Formula  Symmetry  Case  Functional  Result
AuPt$_3$La$_4$  Pmm2, #25  -  DFT (PBEsol)  formation energy -1.03 eV per atom
Sn2Si5C6Ge  R3m  at 5 GPa  DFT (r2SCAN)  lattice constant a 3.261 Å; lattice constant c 58.18 Å; density 4.859 g/cm³; mean distance to the nearest neighbour 1.937 Å; shortest distance from C to its first shell of neighbours 1.810 Å; longest distance from C to its first shell of neighbours 2.189 Å